DFT results

Compound & Space group & Case & Theory & Result \\
\hline
NiWAs2 & P63/mmc & - & mBEEF & computed VBM–CBM gap 0.00 eV \\
Cs2Te3 & Cmc21 & +1% uniaxial strain along [100] & SCAN & CBM effective mass 0.41 m₀ \\
strontium zinc gallium silicide (Sr₂Zn₃Ga₄Si) & P4̄m2, tetragonal & - & DFT-r2SCAN & lattice parameter along the a axis 4.320 Å; cell parameter along the c axis 10.75 Å; crystallographic density D_x 5.612 g/cm3; average nearest-neighbor distance ⟨d_NN⟩ 2.705 Å; minimum first-shell distance around Ga 2.526 Å; longest Ga–X distance (X = first-shell neighbor) 2.588 Å \\
HfRuRhIn intermetallic & P4̄3m, cubic & +1.5% equibiaxial strain in (111) & PET-OMAD-S (machine-learned potential) & elastic strain energy 7.718 meV atom⁻¹; average in-plane stress (σ_xx + σ_yy)/2 (tensile > 0) 4.965 GPa \\